Computed values

With r2SCAN, we obtain for a Sc–Sc defect pair (Sc_Zr–Sc_Zr) in monoclinic zirconia (in the q = 0 charge state) an O Bader charge (one atom, 4.0 Å from the defect center) of -1.35 e, an O Bader charge (one atom, 4.1 Å from the defect center) of -1.36 e, an O Bader charge (one atom, 4.6 Å from the defect center) of -1.31 e, an O Bader charge (one atom, 4.9 Å from the defect center) of -1.34 e and a Zr Bader charge (one atom, 5.4 Å from the defect center) of 2.66 e.
Calculations on Mg on Hf's site next to Y on Zr's site in HfZrO4 (Pc) (polar orthorhombic phase, Hf and Zr in alternate (001) planes, charge -1, atom: O with 1 O at 1.50 Å, 1 Mg at 2.22 Å, 1 Y at 2.29 Å and 1 Zr at 2.34 Å, 2.2 Å from the defect) with r2SCAN yield a ground-state Bader charge of O of -0.79 e and an O Bader charge variation ΔQ with respect to the perfect lattice of 0.53 e.
With r2SCAN, we obtain for an Y–S defect pair (Y_Hf–S_O) in monoclinic hafnium oxide (charge state +3, at the O site coordinated by 3 Hf at 2.04–2.14 Å) an average Bader charge of 2 O atoms 3.1 Å from the defect center (higher-valued of 2 types at that distance) of -1.23 e, an O Bader charge (one atom, 3.2 Å from the defect center) of -1.36 e, a mean Bader charge per atom for 2 O atoms lying 3.3 Å from the defect center of -1.32 e, a Hf Bader charge (one atom, 3.4 Å from the defect center) of 2.59 e, an O Bader charge (one atom, 3.4 Å from the defect center) of -1.31 e and an O Bader charge (one atom, 3.8 Å from the defect center) of -1.35 e.